First-principles data

formula	space group	theory	result
Ac2PtSe	R-3m	the bands' velocities (r2SCAN, with PBEsol's spin-orbit correction)	ħω_p (r²SCAN) 1.75 eV
Ca$_2$AsI	R$\bar{3}$m	HSE	calculated direct gap E$_g$^dir 2.62 eV